Calculated properties

Crystal  Space group  Theory  Remark  Result
NbTi₃N₄  Cmmm, no. 65  DFT-r2SCAN  without LO-TO splitting  highest-frequency Γ mode without LO–TO splitting 599 cm⁻¹
Ga₂InN₃  I4̄m2, no. 119  DFT-PBEsol  without LO-TO splitting  highest-frequency Γ mode without LO–TO splitting 644 cm⁻¹
MgCu2-type BaRh₂  -  DFT-PBEsol  doubtful  magnetic moment 0.03 μ_B/atom
Heusler HfAu₂In  -  DFT-PBEsol  without LO-TO splitting  highest-frequency Γ mode without LO–TO splitting 129 cm⁻¹